Ru2AlSi in Fm-3m, -0.5% uniaxial strain along [110] by PBEsol → mean atomic volume 12.6 Å^3/atom
cubic MgHfPd2 intermetallic in Fm-3m by rVV10 → mean atomic volume 17.6 Å^3/atom